Within PBEsol ΔSCF on r2SCAN+rVV10 geometries, a surface Si atom (bonded to O and 2 Si, and to O of the adsorbate; 1.4 Å below the adsorbate-free surface's top heavy atom) beside reacted MeSO3H (split into CH4O2S (with no bond to the surface) and O (on Si)) on OH/H-terminated Si(100)-(2×1) (one of each per dimer, all OH on the same side of the dimer row) (surface coverage 0.85 nm⁻²) (remark: its lab check passed, but had no case like this; other products may be lower) is found to have a core-level Si 2p3/2 binding energy (from the vacuum level of the adsorbate-free surface, calibrated to one measured line) of 105.22 eV and a core-level Si 2p3/2 binding-energy shift (relative to the substrate's own line) of 1.51 eV.
A surface Si atom (bonded to 4 O; 3.0 Å below the surface's top heavy atom; one of 7 alike) of α-quartz SiO2(0001) with 9.7 F per nm² was studied in PBEsol ΔSCF on r2SCAN+rVV10 geometries (remark: its lab check passed, but had no case like this), where its core-level Si 2p3/2 binding energy (from the vacuum level, calibrated to one measured line) equals 109.51 eV and its core-level Si 2p3/2 binding-energy shift (relative to the substrate's own line) equals 0.11 eV.